Relaxed structures from a DFT study of Au on C's site in C (Fd-3m)

They can include metastable forms, forms that only their symmetry keeps from distorting, and reference structures, such as a clean host or a free molecule. Many lattices were held, and may come from another functional. Learned potentials proposed many of the starting structures, and made any amorphous part.

A supercell with the defect (1 Au and 215 C atoms, charge +1), relaxed in HSE06:
216
Lattice="0 0 10.6793 0 -10.6793 0 10.6793 0 0" pbc="T T T"
C 4.231 -6.9 0.26
C 2.011 -4.681 0.28
C 0.438 -10.24 0.444
C 4.009 -10.242 0.441
C 7.576 -10.246 0.443
C 2.223 -8.478 0.447
C 5.837 -8.507 0.439
C 9.339 -8.462 0.444
C 0.422 -6.678 0.448
C 7.573 -6.678 0.441
C 5.808 -4.892 0.446
C 9.337 -4.891 0.442
C 0.396 -3.066 0.441
C 4.008 -3.091 0.448
C 7.571 -3.108 0.443
C 2.221 -1.327 0.442
C 5.792 -1.329 0.443
C 9.335 -1.325 0.444
C 3.115 -9.358 1.334
C 6.7 -9.37 1.334
C 10.209 -9.369 1.335
C 1.269 -7.629 1.347
C 4.961 -7.63 1.32
C 8.454 -7.569 1.335
Au 3.123 -5.795 1.338
C 6.688 -5.785 1.334
C 10.22 -5.785 1.336
C 8.454 -4 1.335
C 1.272 -3.942 1.325
C 4.96 -3.939 1.347
C 3.115 -2.211 1.335
C 6.7 -2.2 1.335
C 10.211 -2.201 1.335
C 1.33 -0.445 1.335
C 4.899 -0.445 1.335
C 8.455 -0.446 1.335
C 2.221 -10.242 2.228
C 5.792 -10.24 2.226
C 9.333 -10.245 2.227
C 0.393 -8.506 2.23
C 4.007 -8.477 2.221
C 7.57 -8.461 2.226
C 5.807 -6.677 2.221
C 9.336 -6.678 2.228
C 0.421 -4.892 2.224
C 7.572 -4.891 2.228
C 2.222 -3.091 2.224
C 5.836 -3.063 2.23
C 9.339 -3.108 2.227
C 0.438 -1.329 2.227
C 4.008 -1.326 2.228
C 7.575 -1.324 2.226
C 1.999 -6.892 2.401
C 4.222 -4.67 2.4
C 1.321 -9.365 3.123
C 4.897 -9.352 3.117
C 8.452 -9.349 3.119
C 3.095 -7.612 3.147
C 6.682 -7.567 3.117
C 10.212 -7.577 3.124
C 4.942 -5.765 3.147
C 8.454 -5.785 3.119
C 3.133 -3.953 3.149
C 6.695 -3.992 3.122
C 10.226 -4.002 3.118
C 1.332 -2.217 3.118
C 4.907 -2.203 3.123
C 8.457 -2.22 3.119
C 3.115 -0.444 3.119
C 6.679 -0.442 3.119
C 10.229 -0.447 3.119
C 1.283 -5.803 3.15
C 0.438 -10.244 4.012
C 4.005 -10.238 4.01
C 7.564 -10.234 4.007
C 2.213 -8.494 4.04
C 5.784 -8.454 4.003
C 9.334 -8.461 4.012
C 0.403 -6.684 4.042
C 3.999 -6.669 4.008
C 7.568 -6.675 4.01
C 2.229 -4.899 4.009
C 5.824 -4.884 4.039
C 9.339 -4.894 4.011
C 0.444 -3.114 4.005
C 4.014 -3.073 4.041
C 7.574 -3.108 4.012
C 2.224 -1.33 4.011
C 5.791 -1.325 4.012
C 9.345 -1.335 4.008
C 3.113 -9.361 4.911
C 6.674 -9.344 4.895
C 10.23 -9.348 4.899
C 1.325 -7.573 4.91
C 4.894 -7.564 4.893
C 8.452 -7.568 4.9
C 3.114 -5.784 4.898
C 6.691 -5.783 4.911
C 10.216 -5.786 4.913
C 1.335 -4.005 4.894
C 4.903 -3.995 4.91
C 8.456 -4.001 4.9
C 3.116 -2.207 4.912
C 6.678 -2.221 4.899
C 10.234 -2.225 4.896
C 1.331 -0.447 4.9
C 4.898 -0.442 4.9
C 8.454 -0.445 4.897
C 2.223 -10.241 5.793
C 5.786 -10.233 5.784
C 9.343 -10.236 5.787
C 0.439 -8.46 5.793
C 4.004 -8.457 5.785
C 7.564 -8.456 5.784
C 2.222 -6.677 5.788
C 5.787 -6.674 5.785
C 9.337 -6.676 5.794
C 0.442 -4.895 5.787
C 4.007 -4.892 5.788
C 7.571 -4.893 5.793
C 2.225 -3.112 5.787
C 5.79 -3.109 5.793
C 9.345 -3.113 5.785
C 0.443 -1.336 5.785
C 4.006 -1.328 5.793
C 7.566 -1.333 5.786
C 1.332 -9.347 6.678
C 4.897 -9.347 6.67
C 8.454 -9.346 6.674
C 3.115 -7.566 6.674
C 6.677 -7.567 6.67
C 10.232 -7.567 6.678
C 1.333 -5.785 6.675
C 4.896 -5.785 6.674
C 8.455 -5.785 6.675
C 3.115 -4.003 6.675
C 6.677 -4.002 6.678
C 10.232 -4.002 6.672
C 1.332 -2.223 6.672
C 4.897 -2.222 6.678
C 8.454 -2.224 6.675
C 3.115 -0.445 6.675
C 6.676 -0.445 6.674
C 10.233 -0.445 6.675
C 0.444 -10.234 7.565
C 4.007 -10.242 7.555
C 7.566 -10.236 7.562
C 2.225 -8.457 7.563
C 5.79 -8.46 7.555
C 9.345 -8.456 7.564
C 0.443 -6.674 7.564
C 4.007 -6.677 7.56
C 7.572 -6.676 7.555
C 2.223 -4.893 7.562
C 5.788 -4.895 7.563
C 9.338 -4.893 7.557
C 0.44 -3.11 7.557
C 4.005 -3.113 7.563
C 7.564 -3.113 7.564
C 2.223 -1.329 7.557
C 5.786 -1.336 7.564
C 9.343 -1.334 7.563
C 3.116 -9.363 8.436
C 6.678 -9.348 8.449
C 4.905 -7.574 8.438
C 8.457 -7.568 8.449
C 6.694 -5.786 8.436
C 10.219 -5.784 8.44
C 1.327 -3.997 8.441
C 8.453 -4.002 8.45
C 3.114 -2.209 8.439
C 1.332 -0.443 8.45
C 4.898 -0.448 8.449
C 10.234 -9.345 8.454
C 1.335 -7.565 8.456
C 3.115 -5.785 8.451
C 4.895 -4.005 8.456
C 6.675 -2.225 8.453
C 10.231 -2.222 8.451
C 8.455 -0.445 8.452
C 2.224 -10.239 9.338
C 5.792 -10.245 9.337
C 9.345 -10.234 9.342
C 0.445 -8.455 9.345
C 4.015 -8.497 9.307
C 7.575 -8.462 9.337
C 2.231 -6.671 9.34
C 5.827 -6.685 9.306
C 9.34 -6.676 9.339
C 0.407 -4.885 9.312
C 4.001 -4.9 9.34
C 7.57 -4.894 9.338
C 2.215 -3.077 9.312
C 5.785 -3.115 9.345
C 9.336 -3.108 9.338
C 0.438 -1.326 9.338
C 4.006 -1.331 9.339
C 7.565 -1.336 9.342
C 1.332 -9.352 10.231
C 4.908 -9.367 10.225
C 8.457 -9.35 10.23
C 3.134 -7.616 10.198
C 6.697 -7.578 10.225
C 10.227 -7.568 10.232
C 1.289 -5.768 10.205
C 4.946 -5.804 10.197
C 8.455 -5.785 10.23
C 3.098 -3.958 10.205
C 6.683 -4.002 10.231
C 10.214 -3.993 10.227
C 1.323 -2.205 10.227
C 4.898 -2.217 10.231
C 8.453 -2.22 10.23
C 3.115 -0.445 10.23
C 6.68 -0.448 10.23
C 10.23 -0.443 10.23
